Simulation summary

An H atom (of a hydroxyl; nearest O at 0.983 and 1.66 Å; its O has Zn at 1.86 Å (which has 3 O), Zn at 1.96 Å (5 O)) at interstitial H (charge +1; as a hydroxyl; nearest metals Zn at 2.3 Å, Zn at 2.4 Å, Ga at 2.5 Å, Ga at 2.8 Å and In at 3.2 Å) in amorphous InGaZnO4 generated with a cooling rate of 270 K/ps was studied in LAK on r²SCAN geometries (remark: such values missed their lab check, which had only other elements; a learned potential made the glass), where its C_Q (e²qQ/h) of ²H equals 0.229 MHz and its asymmetry parameter of the nuclear quadrupole interaction equals 0.11.